Simulation summary

HSE06@PBE predicts that CsAsO2 (space group Pbcm, orthorhombic) has a calculated E_gap of 5.14 eV.
GGA-PBE predicts that antiperovskite Sr3PbO (space group Pm-3m) has an E_form of -1.45 eV per atom.